We ran PW91 on cubic MnCoTe (space group F-43m) and found that its electronic DOS in a window of about ±0.4 eV centered on the Fermi energy is 0.438 states/eV per atom, its spin polarization near E_F is 94.36 % and its largest atomic spin magnetic moment is 3.390 μ_B. When neutral V_O (site 2 of 4) in TiO₂(B) (supercell of 36 atoms, under oxygen-rich conditions) is calculated with DFT-r2SCAN (remark: doubtful: it includes the strain energy of another functional's geometry), the energy of formation is 5.44 eV.